Simulation summary

KNaPdSe2 (110) (space group Cmc21), 10.7 Å thick film by PET-OMAD-S (machine-learned potential) → surface energy 0.80 J/m2
Ti4Fe5Al (space group P4/mmm) by PBEsol+DMFT → largest lasting moment of a d shell in the paramagnet 0.202 μB, largest instantaneous moment of a d shell 1.665 μB, mass enhancement of the quasiparticles 1.281
β-PdCu, palladium-site magnesium, site fraction 1/16 by BEEF-vdW → density of states within about 0.4 eV of the Fermi level 0.588 states/eV per atom
LaIrAl3, (100) film, about 9 Å thick, with Ge for the outermost Al by HISS+SOC → theoretical band gap 0.00 eV
Pt2GaSi (space group P21/m) by WC (remark: doubtful: it includes the strain energy of another functional's geometry) → formation energy -0.69 eV/atom
Mg3PtAl3Ge2 (space group P-62m) by DFT-r2SCAN → lattice constant a 6.744 Å, lattice constant c 4.000 Å
Y2CuAs2, (11-20)-cut slab, thickness ≈ 8 Å, indices referred to the ordered cell, Ag substituted for the outermost Cu by N12 → work function 3.38 eV
In6P5As (100) (space group C2), 18.8 Å thick film by r²SCAN+D3(BJ)-ATM → surface energy 0.83 J/m2
Mg4SnSe2STe2 (space group Pm) by HSE03 → theoretical band gap 0.84 eV
Sn2Ge2Si3 (space group P1) by DFT-PBEsol → theoretical gap between filled and empty levels 0.000 eV
La3CuSiS7 (space group P63), silicon-site indium, site fraction 1/4 by vdW-DF-cx → theoretical widest gap near the Fermi level 1.747 eV, theoretical gap between filled and empty levels 0.000 eV
Ta2V3Mo (space group R-3m), vanadium-site zirconium, site fraction 1/12 by DFT-r2SCAN → substitution energy 1.72 eV
MgPt2Si2 (100) (space group C2/m), 9.9 Å thick film by HISS → theoretical band gap 0.00 eV
In3Ga2P5 (space group C2) by DFT (LDA) → electron effective mass 0.05 m_e
PtZn3, (100) film, about 8 Å thick, with Co for the outermost Pt by DFT-r2SCAN (remark: doubtful) → work function 4.20 eV
fluorite-type PtSn2, tin-site iron, site fraction 1/16 by DFT-r2SCAN (remark: doubtful) → substitution energy 0.68 eV